First-principles data

Ag by PBE+D3(BJ) -> C$_{44}$ 53.04 GPa, Voigt-Reuss-Hill Poisson ratio ν$_{VRH}$ 0.360, longitudinal wave speed c$_{L}$ in a polycrystal 3.857 km/s, v$_{t}$ (polycrystal) 1.804 km/s, elastic Debye temperature θ$_{D}$ 235.7 K [lab value: C44 = 46 GPa (single crystal, 300 K), Poisson's ratio = 0.37 (fcc), longitudinal speed of sound = 3.607 km/s (0.99 fine), transverse speed of sound = 1.59 km/s (293 K, isotropic solid), Debye temperature = 215 K (fcc)]
GaInN$_{2}$ (P3m1) by GFN1-xTB (tight binding) -> C$_{44}$ 31.31 GPa, Voigt-Reuss-Hill Poisson ratio ν$_{VRH}$ 0.309, empirically estimated Vickers hardness 5.688 GPa, longitudinal wave speed c$_{L}$ in a polycrystal 4.813 km/s, v$_{t}$ (polycrystal) 2.529 km/s, elastic Debye temperature θ$_{D}$ 341.6 K
In$_{2}$SeS (P$\bar{6}$m2) by MACE-MPA-0+D3(BJ) (machine-learned potential) -> C$_{44}$ 14.27 GPa
fluorite-type PtAl2 (Fm-3m) by PBEsol -> C$_{44}$ 46.21 GPa, Voigt-Reuss-Hill Poisson ratio ν$_{VRH}$ 0.364, longitudinal wave speed c$_{L}$ in a polycrystal 4.904 km/s, v$_{t}$ (polycrystal) 2.264 km/s, elastic Debye temperature θ$_{D}$ 294.5 K
ZnMg$_{3}$Se$_{4}$ (P4/mmm) by MACE-MPA-0 (machine-learned potential) -> C$_{44}$ 41.04 GPa, Voigt-Reuss-Hill Poisson ratio ν$_{VRH}$ 0.236, longitudinal wave speed c$_{L}$ in a polycrystal 5.045 km/s, v$_{t}$ (polycrystal) 2.965 km/s, elastic Debye temperature θ$_{D}$ 357.8 K
MgKAs (P4/nmm) by PET-OMat-S (machine-learned potential) -> C$_{44}$ 13.49 GPa, Voigt-Reuss-Hill Poisson ratio ν$_{VRH}$ 0.223, longitudinal wave speed c$_{L}$ in a polycrystal 4.224 km/s, v$_{t}$ (polycrystal) 2.523 km/s, elastic Debye temperature θ$_{D}$ 275.3 K
InScO$_{3}$ (R3c) by MACE-MPA-0 (machine-learned potential) -> C$_{44}$ 70.87 GPa, Voigt-Reuss-Hill Poisson ratio ν$_{VRH}$ 0.308, longitudinal wave speed c$_{L}$ in a polycrystal 6.856 km/s, v$_{t}$ (polycrystal) 3.614 km/s, elastic Debye temperature θ$_{D}$ 516.6 K
TaLi$_{2}$SbO$_{6}$ (R$\bar{3}$) by PET-OMat-S (machine-learned potential) -> C$_{44}$ 123.3 GPa, Voigt-Reuss-Hill Poisson ratio ν$_{VRH}$ 0.217, longitudinal wave speed c$_{L}$ in a polycrystal 6.625 km/s, v$_{t}$ (polycrystal) 3.984 km/s, elastic Debye temperature θ$_{D}$ 593.6 K
HfSiC$_{2}$ (R3m) by PET-OMat-S (machine-learned potential) (remark: doubtful: the cell is unstable against strain in DFT) -> C$_{44}$ 20.23 GPa, Voigt-Reuss-Hill Poisson ratio ν$_{VRH}$ 0.350
TiSiC$_{2}$ (R3m) by PET-OMAD-S (machine-learned potential) -> C$_{44}$ 35.54 GPa, Voigt-Reuss-Hill Poisson ratio ν$_{VRH}$ 0.329
trigonal Ga4 S2 Se1 Te1 (P3m1) by PBE+D3(BJ) -> C$_{44}$ 11.75 GPa, Voigt-Reuss-Hill Poisson ratio ν$_{VRH}$ 0.235
Mg$_{2}$Ge$_{2}$N$_{3}$Cl$_{3}$ (R3) by PET-OMAD-S (machine-learned potential) -> C$_{44}$ 13.14 GPa, Voigt-Reuss-Hill Poisson ratio ν$_{VRH}$ 0.318